{"formula": "clean RuAl(110) surface", "case": "surface Ru atom (bonded to 6 Al and 4 Ru, and to Cl and Al of the adsorbate; 0.1 Å above the adsorbate-free surface's top heavy atom) beside reacted AlCl3 (split into AlCl2 (on Ru) and Cl (on Al and Ru)), adsorbed at a surface density of 1.00 × 10¹⁴ per cm²", "xc": "r²SCAN+rVV10", "remark": "other products may be lower", "length of the shortest ruthenium–aluminum bond [angstrom]": 2.54, "distance from Ru to its farthest bonded Al neighbor [angstrom]": 2.68, "length of the shortest ruthenium–ruthenium bond [angstrom]": 2.94, "longest Ru–Ru bond length [angstrom]": 3.14, "length of the Ru-Cl bond to the adsorbed species [angstrom]": 2.51, "length of the Ru-Al bond to the adsorbed species [angstrom]": 2.67}